Task: estimate the PBEsol on rescaled r2SCAN geometries result for a freestanding 1.77-nm-thick (001)-oriented thin film of NbAs (I41md, No. 109) (thickness: 12 atomic layers, termination: asymmetric (Nb on top), top-side adsorbate: ordered H at 8.3 atoms/nm², temperature: 300 K, transport axis: in-plane <100> with the lower conductance) (remark: not checked against measurements; functionals differ widely on its moments).
Answer: Sharvin conductance per unit width 6.69 G₀/nm, area-normalized ballistic conductance 0.296 ×10¹⁵ S/m², ballistic conductance per unit area normalised by its bulk value 5.44, conductivity normalised by its bulk value at the same constant τ 3.58 and ballistic conductance normalized to the clean-film value in the same crystallographic direction 0.900

Task: estimate the RPBE on rescaled r2SCAN geometries result for a freestanding 0.84-nm-thick (001)-oriented thin film of NiSi (Pnma, No. 62) (conduction along [010] at 300 K, slab of 12 atomic layers cleaved to leave Si 0.59 Å above the underlying Ni plane on each face, ordered array of 5.9 H adatoms per nm² on the upper face) (remark: not checked against measurements).
Answer: Sharvin conductance per unit width with E_F shifted by -0.2 eV 5.62 G₀/nm, Sharvin conductance per unit width with E_F shifted by -0.1 eV 6.43 G₀/nm, Sharvin conductance per unit width with E_F shifted by +0.1 eV 5.66 G₀/nm and Sharvin conductance per unit width with E_F shifted by +0.2 eV 5.34 G₀/nm

Task: estimate the PBEsol on rescaled r2SCAN geometries result for a freestanding 0.61-nm-thick (111)-oriented thin film of CoSi2 (Fm-3m, No. 225) (atomic layers: 6, termination: Si on Co (both faces), unrelaxed first interlayer spacing: 0.77 Å, temperature: 300 K, current direction: [10-1]) (remark: not checked against measurements).
Answer: Sharvin conductance per unit width 8.34 G₀/nm, area-normalized ballistic conductance 1.05 ×10¹⁵ S/m², ballistic conductance per unit area normalised by its bulk value 1.31 and conductivity normalised by its bulk value at the same constant τ 1.06

Q: What does RPBE on rescaled r2SCAN geometries give for a freestanding 0.19-nm-thick (100)-oriented thin film of Rh (Fm-3m, No. 225) (conduction along [001] at 300 K, thickness of 1 atomic plane) (remark: not checked against measurements)?
A: The Sharvin conductance per unit width is 7.03 G₀/nm, the area-normalized ballistic conductance is 2.83 ×10¹⁵ S/m², the ballistic conductance per unit area normalised by its bulk value is 1.21, the conductivity normalised by its bulk value at the same constant τ is 1.14 and the ratio of majority-spin to total ballistic conductance is 29 %.

Q: What does RPBE on rescaled r2SCAN geometries give for a freestanding 0.63-nm-thick (110)-oriented thin film of RuAl (Pm-3m, No. 221) (thickness: 3 atomic layers, top-side adsorbate: ordered N at 7.9 atoms/nm², temperature: 300 K, transport direction: [001]) (remark: not checked against measurements)?
A: The Sharvin conductance per unit width with E_F shifted by -0.2 eV is 8.72 G₀/nm, the Sharvin conductance per unit width with E_F shifted by -0.1 eV is 8.32 G₀/nm, the Sharvin conductance per unit width with E_F shifted by +0.1 eV is 4.87 G₀/nm and the Sharvin conductance per unit width with E_F shifted by +0.2 eV is 5.33 G₀/nm.

Q: What does RPBE on rescaled r2SCAN geometries give for a free-standing 0.71 nm thick (111) film of Al3Sc (Pm-3m) (3 atomic layers, 300 K, current along [10-1]) (remark: not checked against measurements)?
A: The Sharvin conductance per unit width with E_F shifted by -0.2 eV is 5.12 G₀/nm, the Sharvin conductance per unit width with E_F shifted by -0.1 eV is 2.93 G₀/nm, the Sharvin conductance per unit width with E_F shifted by +0.1 eV is 4.48 G₀/nm and the Sharvin conductance per unit width with E_F shifted by +0.2 eV is 5.00 G₀/nm.

Task: estimate the PBEsol + non-self-consistent spin-orbit coupling on rescaled r2SCAN geometries result for a freestanding 0.48-nm-thick (0001)-oriented thin film of MoP (P-6m2, No. 187) (thickness 3 atomic layers, two Mo-terminated surfaces, T = 300 K, I ∥ [1-100]) (remark: not checked against measurements).
Answer: Sharvin conductance per unit width 7.53 G₀/nm, area-normalized ballistic conductance 1.23 ×10¹⁵ S/m², ballistic conductance per unit area normalised by its bulk value 1.99 and conductivity normalised by its bulk value at the same constant τ 1.58

Task: estimate the r2SCAN meta-GGA result for a freestanding 0.34-nm-thick (110)-oriented thin film of PtAl (P213, No. 198) (6 atomic layers thick, Al outermost and Al/Pt second on each side, 0.65 Å apart before relaxation, current in the [001] direction at 300 K) (remark: not checked against measurements).
Answer: Sharvin conductance per unit width 4.88 G₀/nm, area-normalized ballistic conductance 1.10 ×10¹⁵ S/m², ballistic conductance per unit area normalised by its bulk value 5.42 and conductivity normalised by its bulk value at the same constant τ 6.71

Task: estimate the RPBE on rescaled r2SCAN geometries result for a free-standing 0.9 nm thick (110) film of W (Im-3m) (4 atomic layers, 300 K, current along [001]) (remark: not checked against measurements).
Answer: Sharvin conductance per unit width 16.1 G₀/nm, area-normalized ballistic conductance 1.38 ×10¹⁵ S/m², ballistic conductance per unit area normalised by its bulk value 1.53 and conductivity normalised by its bulk value at the same constant τ 1.32

Q: What does RPBE on rescaled r2SCAN geometries give for a freestanding 0.62-nm-thick (111)-oriented thin film of Cu (Fm-3m, No. 225) (d = 3 ML, current parallel to [10-1], T = 300 K) (remark: not checked against measurements)?
A: The Sharvin conductance per unit width is 9.96 G₀/nm, the area-normalized ballistic conductance is 1.21 ×10¹⁵ S/m², the ballistic conductance per unit area normalised by its bulk value is 1.09 and the conductivity normalised by its bulk value at the same constant τ is 1.04.

Q: What does PBEsol on rescaled r2SCAN geometries give for a freestanding 1.09-nm-thick (110)-oriented thin film of Ir (Fm-3m, No. 225) (thickness: 8 atomic layers, top-side adsorbate: ordered O at 9.5 atoms/nm², temperature: 300 K, transport direction: [001]) (remark: not checked against measurements)?
A: The Sharvin conductance per unit width is 14.9 G₀/nm, the area-normalized ballistic conductance is 1.06 ×10¹⁵ S/m², the ballistic conductance per unit area normalised by its bulk value is 0.516 and the conductivity normalised by its bulk value at the same constant τ is 0.230.

Task: estimate the PBEsol on rescaled r2SCAN geometries result for a freestanding 0.76-nm-thick (110)-oriented thin film of NiSi2 (Fm-3m, No. 225) (d = 4 ML, current parallel to [1-10], T = 300 K) (remark: not checked against measurements).
Answer: Sharvin conductance per unit width with E_F shifted by -0.2 eV 3.93 G₀/nm, Sharvin conductance per unit width with E_F shifted by -0.1 eV 4.28 G₀/nm, Sharvin conductance per unit width with E_F shifted by +0.1 eV 5.26 G₀/nm and Sharvin conductance per unit width with E_F shifted by +0.2 eV 5.44 G₀/nm

Task: estimate the PBEsol + non-self-consistent spin-orbit coupling on rescaled r2SCAN geometries result for a free-standing 1.47 nm thick (110) film of RhAl (Pm-3m) (7 atomic layers, 300 K, current along [001]) (remark: not checked against measurements).
Answer: Sharvin conductance per unit width with E_F shifted by -0.2 eV 10.5 G₀/nm, Sharvin conductance per unit width with E_F shifted by -0.1 eV 11.0 G₀/nm, Sharvin conductance per unit width with E_F shifted by +0.1 eV 11.1 G₀/nm and Sharvin conductance per unit width with E_F shifted by +0.2 eV 11.0 G₀/nm

Task: estimate the r2SCAN meta-GGA result for a freestanding 1.88-nm-thick (0001)-oriented thin film of TaN (P-6m2, No. 187) (thickness 13 atomic layers, two Ta-terminated surfaces, T = 300 K, I ∥ [11-20]) (remark: not checked against measurements; magnetic here, unlike the bulk, perhaps spuriously; functionals differ widely on its moments; another spin state competes).
Answer: Sharvin conductance per unit width with E_F shifted by -0.2 eV 9.97 G₀/nm, Sharvin conductance per unit width with E_F shifted by -0.1 eV 8.14 G₀/nm, Sharvin conductance per unit width with E_F shifted by +0.1 eV 5.87 G₀/nm and Sharvin conductance per unit width with E_F shifted by +0.2 eV 5.32 G₀/nm

Task: estimate the PBEsol on rescaled r2SCAN geometries result for a freestanding 0.73-nm-thick (110)-oriented thin film of Au (Fm-3m, No. 225) (d = 5 ML, current parallel to [1-10], T = 300 K) (remark: not checked against measurements).
Answer: Sharvin conductance per unit width 9.22 G₀/nm, area-normalized ballistic conductance 0.990 ×10¹⁵ S/m², ballistic conductance per unit area normalised by its bulk value 1.08 and conductivity normalised by its bulk value at the same constant τ 1.03

Task: estimate the PBEsol on rescaled r2SCAN geometries result for a freestanding 3.04-nm-thick (110)-oriented thin film of NiAl (Pm-3m, No. 221) (d = 15 ML, current parallel to [001], T = 300 K) (remark: not checked against measurements).
Answer: Sharvin conductance per unit width with E_F shifted by -0.2 eV 37.2 G₀/nm, Sharvin conductance per unit width with E_F shifted by -0.1 eV 36.8 G₀/nm, Sharvin conductance per unit width with E_F shifted by +0.1 eV 35.8 G₀/nm and Sharvin conductance per unit width with E_F shifted by +0.2 eV 35.3 G₀/nm

Q: What does PBEsol + non-self-consistent spin-orbit coupling on rescaled r2SCAN geometries give for a freestanding 0.78-nm-thick (001)-oriented thin film of WSi2 (I4/mmm, No. 139) (atomic layers: 6, termination: Si on W (both faces), unrelaxed first interlayer spacing: 1.29 Å, temperature: 300 K, current direction: [010]) (remark: not checked against measurements)?
A: The Sharvin conductance per unit width with E_F shifted by -0.2 eV is 5.91 G₀/nm, the Sharvin conductance per unit width with E_F shifted by -0.1 eV is 4.72 G₀/nm, the Sharvin conductance per unit width with E_F shifted by +0.1 eV is 7.02 G₀/nm and the Sharvin conductance per unit width with E_F shifted by +0.2 eV is 7.04 G₀/nm.

Task: estimate the RPBE on rescaled r2SCAN geometries result for a freestanding 0.41-nm-thick (11-20)-oriented thin film of Os (P63/mmc, No. 194) (d = 3 ML, current parallel to [1-100], T = 300 K) (remark: not checked against measurements; functionals differ widely on its moments).
Answer: Sharvin conductance per unit width with E_F shifted by -0.2 eV 3.88 G₀/nm, Sharvin conductance per unit width with E_F shifted by -0.1 eV 4.52 G₀/nm, Sharvin conductance per unit width with E_F shifted by +0.1 eV 5.81 G₀/nm and Sharvin conductance per unit width with E_F shifted by +0.2 eV 5.58 G₀/nm

Q: What does PBEsol on rescaled r2SCAN geometries give for a freestanding 0.93-nm-thick (100)-oriented thin film of Mo3Al (Pm-3n, No. 223) (7-atomic-layer slab, Al/Mo termination on both surfaces, T = 300 K, transport along the higher-conductivity in-plane <100> direction) (remark: not checked against measurements)?
A: The Sharvin conductance per unit width is 7.51 G₀/nm, the area-normalized ballistic conductance is 0.631 ×10¹⁵ S/m², the ballistic conductance per unit area normalised by its bulk value is 1.13 and the conductivity normalised by its bulk value at the same constant τ is 0.874.

Task: estimate the PBEsol + non-self-consistent spin-orbit coupling on rescaled r2SCAN geometries result for a freestanding 2.9-nm-thick (110)-oriented thin film of Mo (Im-3m, No. 229) (d = 13 ML, current parallel to [001], T = 300 K) (remark: not checked against measurements).
Answer: Sharvin conductance per unit width with E_F shifted by -0.2 eV 46.1 G₀/nm, Sharvin conductance per unit width with E_F shifted by -0.1 eV 47.8 G₀/nm, Sharvin conductance per unit width with E_F shifted by +0.1 eV 51.2 G₀/nm and Sharvin conductance per unit width with E_F shifted by +0.2 eV 54.8 G₀/nm

Task: estimate the RPBE on rescaled r2SCAN geometries result for a freestanding 1.35-nm-thick (11-20)-oriented thin film of Ru (P63/mmc, No. 194) (d = 10 ML, current parallel to [1-100], T = 300 K) (remark: not checked against measurements; functionals differ widely on its moments).
Answer: Sharvin conductance per unit width 13.6 G₀/nm, area-normalized ballistic conductance 0.772 ×10¹⁵ S/m², ballistic conductance per unit area normalised by its bulk value 0.558, conductivity normalised by its bulk value at the same constant τ 0.251 and ratio of majority-spin to total ballistic conductance 50 %

Q: What does r2SCAN meta-GGA give for a freestanding 1.12-nm-thick (10-10)-oriented thin film of Pd2Si (P-62m, No. 189) (atomic layers: 14, termination: Pd on Si (both faces), unrelaxed first interlayer spacing: 0.34 Å, temperature: 300 K, current direction: [0001]) (remark: not checked against measurements)?
A: The Sharvin conductance per unit width is 5.12 G₀/nm, the area-normalized ballistic conductance is 0.354 ×10¹⁵ S/m², the ballistic conductance per unit area normalised by its bulk value is 0.754 and the conductivity normalised by its bulk value at the same constant τ is 0.535.

Q: What does PBEsol + non-self-consistent spin-orbit coupling on rescaled r2SCAN geometries give for a freestanding 0.76-nm-thick (10-10)-oriented thin film of WC (P-6m2, No. 187) (6-atomic-layer slab, asymmetrically terminated, topmost layer C, 300 K, J ∥ [1-210]) (remark: not checked against measurements; a lower magnetic state may have been missed; functionals differ widely on its moments)?
A: The Sharvin conductance per unit width with E_F shifted by -0.2 eV is 12.0 G₀/nm, the Sharvin conductance per unit width with E_F shifted by -0.1 eV is 12.1 G₀/nm, the Sharvin conductance per unit width with E_F shifted by +0.1 eV is 9.24 G₀/nm and the Sharvin conductance per unit width with E_F shifted by +0.2 eV is 7.83 G₀/nm.

Q: What does r2SCAN meta-GGA give for a freestanding 0.18-nm-thick (010)-oriented thin film of TiSi (Pnma, No. 62) (conduction along [001] at 300 K, thickness of 1 atomic plane) (remark: not checked against measurements; partly reconstructed from the ideal cut; magnetic here, unlike the bulk, perhaps spuriously; functionals differ widely on its moments)?
A: The Sharvin conductance per unit width with E_F shifted by -0.2 eV is 1.04 G₀/nm, the Sharvin conductance per unit width with E_F shifted by -0.1 eV is 0.510 G₀/nm, the Sharvin conductance per unit width with E_F shifted by +0.1 eV is 0.783 G₀/nm and the Sharvin conductance per unit width with E_F shifted by +0.2 eV is 1.41 G₀/nm.